Simulation summary

Q: What does TASK give for near-interface N_O in an a-SiO<sub>2</sub>/a-InGaZnO<sub>4</sub> stack (d = 6.5 Å from interface 1 into a-InGaZnO<sub>4</sub>, first shell 1 Ga / 1 In / 1 Zn) (remark: one site in one model; a metastable level in HSE06; the glass itself may hold the carrier; includes a wider rearrangement of the stack; not converged with the cell's size; an unsure charge correction; the same calculation in HSE06 missed its lab check)?
A: The transition level above valence band of amorphous InGaZnO4 (+4/+3) is 2.19 eV and the transition level above valence band of amorphous InGaZnO4 (+3/+2) is 0.85 eV.

Task: estimate the HSE result for near-interface N_O in an a-Al<sub>2</sub>O<sub>3</sub>/a-InGaZnO<sub>4</sub> stack (d = 5.2 Å from interface 2 into a-Al<sub>2</sub>O<sub>3</sub>, local coordination 3 × Al) (remark: one site in one model; this method missed its lab check).
Answer: transition level above valence band of amorphous InGaZnO4 (0/-1) 2.60 eV, transition level below conduction band of amorphous InGaZnO4 (0/-1) 0.03 eV, transition level above valence band of amorphous Al2O3 (0/-1) 2.28 eV and transition level below conduction band of amorphous Al2O3 (0/-1) 3.16 eV